| compound | case | method | remark | result |
|---|---|---|---|---|
| gas-phase reaction cyclo[C(CH3)CH2CH2CH2CH2CH] → cyclo[C(CH3)CHCH2CH2CHCH] + H2 | - | CCSD(T)//PBE0-D3(BJ) | not checked against measurements | enthalpy of reaction at 298 K 114.1 kJ/mol |
| gaseous WOBr3 | name: tribromooxotungsten | ωB97M-V//ωB97X-D3(BJ) | - | W 5d weight in the excess-electron MO of the relaxed anion 67 %; Br 4p weight in the excess-electron MO of the relaxed anion 25 %; RMS orbital radius of the additional electron in the relaxed negative ion 1.8 Å |
| gaseous RuF(CO)3 | name: tricarbonylfluororuthenium | B2GP-PLYP-D3(BJ)//ωB97X-D3(BJ) | not checked against measurements | vertical ionisation energy (VIE) 9.45 eV; adiabatic ionization potential 8.17 eV; EA_v 2.73 eV; electron affinity (adiabatic) 3.11 eV |
| clean Ru(0001) surface | reaction Hf(NEtMe)4 → Hf(NEtMe)3* + NEtMe* (Hf(NEtMe)4 = tetrakis(ethylmethylamido)hafnium) at a full inhibitor layer of acetic acid (bound by AcOH → C2H3O2* + ½ H2; 7.6 per nm²), less one molecule per cell,, cell footprint 1.57 nm² | optB88-vdW//r²SCAN+rVV10 | not checked against measurements; from a constrained structure, not a true saddle | transition-state level, with the zero of energy at the separated reactants 2.96 eV; transition-state energy relative to the adsorbed state 3.90 eV; inhibitor-induced shift in transition-state energy (inhibited minus uninhibited surface, each at its best site) 5.27 eV |
| amorphous In-Ga-Zn oxide (In:Ga:Zn = 1:2:1) | Ga atom (with a share of the trapped electrons; neighbours O at 1.92, 1.93 and 1.96 Å; nearest metal Ga at 2.58 Å; 1.51 Å from the defect) at an O vacancy (charge 0; the missing O was bonded to 2 Ga and 1 Zn; nearest metals Ga at 1.5 Å, Ga at 1.6 Å, Zn at 2.1 Å, Zn at 3.4 Å and Ga at 3.5 Å) | LAK ΔSCF on r²SCAN geometries | not checked against measurements; a learned potential made the glass | EB(Ga 2p) − ⟨EB(Ga 2p, defect-free film)⟩ 0.03 eV |
| an adatom of Li on free-standing monolayer 2H-MoTe2 | - | r²SCAN+rVV10 | not checked against measurements | binding energy of the free neutral atom to the sheet (positive if bound) 1.57 eV |
| Al in place of Hf paired with a vacancy of O at the head-to-tail 90° domain wall on (011) in polar orthorhombic (Pca21) HfO2 | a twin that exchanges b and c, by the operation (a,c,b), charge +1, defect at (0, 0, 0) and (0.25, -0.25, -0.25) of the non-polar parent's cell, 3-fold O site, one defect per 74 Å² of wall | PBEsol on r²SCAN+rVV10 geometries | not checked against measurements; the periodic cell distorts the wall's potential step; the wall slides freely from some places; uncorrected for its images' field, which can attract the wall | Eb to the domain wall (positive if attractive) 0.783 eV |
| a-GaZnO (Ga:Zn = 1:5) | Ga atom (neighbours O at 1.85, 1.86 and 1.87 Å; nearest metal Zn at 3.05 Å; 1.67 Å from the defect) with the most spin in its sphere at an O vacancy (charge +1; the missing O was bonded to 1 Ga and 2 Zn; nearest metals Ga at 1.7 Å, Zn at 1.9 Å, Zn at 2.0 Å, Ga at 3.1 Å and Zn at 3.2 Å) | HSE06 on r²SCAN geometries | a learned potential made the glass; this form is never the stable one in HSE06 | s contribution to the local spin moment in the PAW sphere 0.076 electrons; p component of the local spin magnetization in the PAW sphere 0.097 electrons; d component of the site-projected spin magnetisation (PAW sphere) 0.009 electrons |
| a single Ag adatom on bare wurtzite ZnO(10-10) | unreacted with the surface | HSE06+D3(BJ)//r²SCAN+rVV10 | the same calculation in r2SCAN+rVV10 missed its lab check | Eb = E_slab + E_atom − E_slab+atom 1.13 eV |
| reactant complex of the gas-phase oxidative addition Ru(chd)(CO)2 + NH3 → RuH(NH2)(chd)(CO)2 | singlet; chd: 1,3-cyclohexadiene | PW6B95-D3(BJ)//ωB97X-D3(BJ) | not checked against measurements | H − H(separated reactants) at 298 K -87.0 kJ/mol |
| a regular Si-O bond near the interface of SiO2 on Si0.75Ge0.25(001) strained to Si | 0.6 Å into the Si0.75Ge0.25 from interface 1, total charge 0, reaction: Si-O + H2O → Si-OH + H-O | r2SCAN | one path at one site in one model; not checked against measurements | energy barrier from the initial state to the transition state 1.64 eV |
| 3C-SiC:P (F-43m, [P] = 3.0×10²¹ cm⁻³, 6.25% of Si sites) | periodic neutral impurities, r2SCAN lattice of the undoped host, spin-orbit coupling neglected | HSE06 on r²SCAN geometries | not checked against measurements | rigid-band EF − E_CBM of the pure host at equal electron concentration 0.983 eV; rigid-band density of states at the Fermi level of the undoped host at the same electron concentration 5.4e+21 per eV per cm³ |